DFT results

Crystal	Symmetry	Theory	Crystallographic density Dx [g/cm3]	Crystal binding energy relative to isolated atoms [eV/atom]
KAgCl2	R-3m	r2SCAN+rVV10	3.65	3.13